Calculated properties

8-layer WS2 with AbA BcB CaC AbA BcB CaC AbA BcB stacking, sites lettered from the bottom, anions in capitals / r²SCAN+rVV10 / Δz between the facing atomic planes of layers 7 and 8 (bottom layer = 1) 3.132 Å